Calculations on CoMn2Ni (P4/mmm, no. 123) with r²SCAN+SOC (remark: not the ground state) yield an electronic DOS in a window of about ±0.2 eV centered on the Fermi energy of 1.193 states/eV per atom, a largest local spin magnetic moment μ_spin of 3.156 μB and a largest absolute orbital contribution to an atom's magnetic moment of 0.051 μB.